Simulation summary

We ran r2SCAN on CuRhTi (Pnma, No. 62) and found that its ρλ along the worst axis is 18.3 ×10⁻¹⁶ Ω m².

We ran r2SCAN on Ir2RhCr3 (Imma, No. 74) and found that its ρλ along the worst axis is 9.34 ×10⁻¹⁶ Ω m².

When GaPt6Rh (Fmmm, No. 69) is calculated with r2SCAN, the ρλ along the worst axis is 9.74 ×10⁻¹⁶ Ω m² and the transport spin polarization is 4 %.

When CuPtSrSb2 (P4/nmm, No. 129) is calculated with r2SCAN, the ρλ along the worst axis is 45.2 ×10⁻¹⁶ Ω m².

When Zr4RhC2 (Cmcm) is calculated with r2SCAN, the ρλ along the worst axis is 45.2 ×10⁻¹⁶ Ω m².

When Zr3Ta (Cmcm) is calculated with r2SCAN, the ρλ along the worst axis is 16.1 ×10⁻¹⁶ Ω m².

We ran r2SCAN on IrCo2Zr5 (I4/mcm, No. 140) and found that its ρλ along the worst axis is 21.6 ×10⁻¹⁶ Ω m².

We ran r2SCAN on NbTcSi (P-62m) and found that its ρλ along the worst axis is 21.1 ×10⁻¹⁶ Ω m².

When In3Pt12Rh (P4/mmm, No. 123) is calculated with r2SCAN, the ρλ along the worst axis is 19.5 ×10⁻¹⁶ Ω m² and the transport spin polarization is -4 %.

When TiPdZn (I4mm) is calculated with r2SCAN, the ρλ along the worst axis is 38.1 ×10⁻¹⁶ Ω m².

When Zr3La2Ge4 (P21/c, No. 14) is calculated with r2SCAN, the ρλ along the worst axis is 43.0 ×10⁻¹⁶ Ω m² and the transport spin polarization is 14 %.

When AlNbB (Cmcm, No. 63) is calculated with r2SCAN, the ρλ along the worst axis is 46.6 ×10⁻¹⁶ Ω m².

We ran r2SCAN on Sc5Cu4Ga (P4/mmm) and found that its ρλ along the worst axis is 16.5 ×10⁻¹⁶ Ω m².

When Ba2Mg6Al (C2/m) is calculated with r2SCAN, the ρλ along the worst axis is 24.2 ×10⁻¹⁶ Ω m².

We ran r2SCAN on VPt9Ga2 (P4/mmm) and found that its ρλ along the worst axis is 16.9 ×10⁻¹⁶ Ω m² and its transport spin polarization is 4 %.

When Rh2Y5Te (I4/mcm, No. 140) is calculated with r2SCAN, the ρλ along the worst axis is 33.2 ×10⁻¹⁶ Ω m².

We ran r2SCAN on Sn2Pt3Ge2 (C2/m, No. 12) and found that its ρλ along the worst axis is 20.6 ×10⁻¹⁶ Ω m².

When Pt2ZrAl (Pnma) is calculated with r2SCAN, the ρλ along the worst axis is 47.5 ×10⁻¹⁶ Ω m².

When ZrPu2Tl3S6 (C2/m, No. 12) is calculated with r²SCAN+rVV10, the ρλ along the worst axis is 616 ×10⁻¹⁶ Ω m² and the transport spin polarization is 100 %.

We ran r2SCAN on ScGeTe (P4/nmm, No. 129) and found that its ρλ along the worst axis is 23.7 ×10⁻¹⁶ Ω m².

We ran r2SCAN on Al3Ag2IrZr2Hf (Amm2, No. 38) and found that its ρλ along the worst axis is 22.6 ×10⁻¹⁶ Ω m².

When NiMn3 (P4/mmm, No. 123) is calculated with r2SCAN, the ρλ along the worst axis is 10.1 ×10⁻¹⁶ Ω m² and the transport spin polarization is 10 %.

When AgPd6V (P4/mmm, No. 123) is calculated with r2SCAN, the ρλ along the worst axis is 20.8 ×10⁻¹⁶ Ω m².

We ran r2SCAN on Sn5Ga2Ca4 (P2/m, No. 10) and found that its ρλ along the worst axis is 35.5 ×10⁻¹⁶ Ω m².